DFT results

Formula	Symmetry	Theory	Modulus of rigidity (Hill average) [GPa]	Isotropic Young's modulus in the Voigt–Reuss–Hill (VRH) scheme [GPa]	Elastic stiffness coefficient c11 [GPa]	Elastic stiffness coefficient c12 [GPa]	Elastic stiffness coefficient c13 [GPa]	Elastic stiffness coefficient c33 [GPa]
Hg3S2Te	P3m1	SevenNet-0 (machine-learned potential)	8.84	24.69	52.13	31.01	31.78	68.15